First-principles data

At the HSE06+D3(BJ) level, C4H5IN2O (space group P-1) (at 2 GPa) shows a calculated direct band gap of 4.700 eV and a mh* (harmonic average over directions) of 2.275 m0. At the HSE06 level, Ca2CdO3 (space group #71) shows a calculated direct band gap of 4.111 eV, a polycrystalline shear modulus in the Voigt-Reuss-Hill approximation of 68.78 GPa, a Young's modulus (Voigt–Reuss–Hill average) of 173.9 GPa, a Poisson's ratio (Voigt–Reuss–Hill average) of 0.264, a polycrystalline longitudinal sound velocity of 6.594 km s⁻¹ and a polycrystalline transverse sound velocity of 3.733 km s⁻¹. At the GW (G0W0@r2SCAN) level, C17H10FN3O2 (space group #2) (at 3 GPa) shows a calculated direct band gap of 3.836 eV. According to rev-vdW-DF2, Ge8H19AlCl2N2 (space group #4) has a calculated direct band gap of 2.928 eV. According to WC, a free-standing 2D crystal of SnMgSSe (+2.25% biaxial strain in its plane) has a calculated direct band gap of 1.524 eV. At the GW (G0W0@r2SCAN) level, InGaAlSb3 (space group Cm) (remark: doubtful: the k-mesh, or the interpolation on it, may be too coarse) shows a calculated direct band gap of 1.148 eV. According to HSE06+D3(BJ), C8H8Br4 (space group P21/c) has a calculated direct band gap of 4.563 eV and a mh* (harmonic average over directions) of 1.458 m0. At the PBEsol level, Sr5PbSe6 (space group #162) (on the lattice of Sr5PbTe6) shows a calculated direct band gap of 2.296 eV.